Crystal  Space group  Case  Theory  Remark  Result
Ti₈PdSi₂Sb₄  C2, no. 5  neutral Pd(Si) center, 30-atom host supercell, chemical potentials taken from the elemental phases  DFT-PBEsol  doubtful: it relaxed to a cell whose proportions differ from the given one's by over 8%  formation energy E_f 1.41 eV
(1 1 0) B2 SmTl surface  -  13.7 Å thick layer  SevenNet-l3i5 (machine-learned potential)  -  surface energy σ 0.51 J/m^2
(11-20) CaCuAs surface  P-6m2, no. 187  4.1 Å thick layer  DFT-HSE06  -  calculated minimum vertical band gap 0.752 eV
K2HSBr  P21/m  neutral S vacancy, 40-atom cell, from the pure elements  r2SCAN+SOC  doubtful: it includes the strain energy of another functional's geometry  formation energy E_f 2.46 eV
Mg₄FeRh₅  P4/mmm, no. 123  -  DFT-PBEsol  -  lowest zone-center optical phonon frequency (negative if imaginary) 70.34 1/cm
Pd₃Cu₁₃  Amm2, no. 38  neutral Cu(Pd) center (next to 11 Cu and 1 Pd), 32-atom simulation cell  DFT-PBEsol  -  mean density of states in a window of roughly ±0.4 eV centred on E_F 0.310 states/eV per atom
AuNiBi₂  P-3m1, no. 164  -  DFT-PBEsol  -  mean atomic volume 21.9 A^3/atom
MgCd₃Sn₂O₈  Pm, no. 6  -  DFT-PBEsol  -  isotropic aggregate V_S 2.665 km s⁻¹; Debye temperature from elastic wave velocities 387.6 K
MgLa₄Zn  P4/mmm, no. 123  neutral Mg(Zn) center, 24-atom host supercell, chemical potentials taken from the elemental phases  DFT (LDA)  doubtful: it includes the strain energy of another functional's geometry  formation energy E_f 0.28 eV
HfTiV₂Ge₂  I4mm, no. 107  -  DFT-PBEsol  -  mean density of states in a window of roughly ±0.4 eV centred on E_F 0.607 states/eV per atom
CdSe  Fm-3m  Na substituting for Cd, 1 in 16  DFT-r2SCAN  -  unit-cell parameter a 5.694 Å; volumetric strain based on volume per atom 0.444 %
As₂SSe₂  C2/m, no. 12  Cd(As) center (6-fold site), 1 out of 12  mBEEF  doubtful: it includes the strain energy of another functional's geometry  substitution energy E_sub -0.27 eV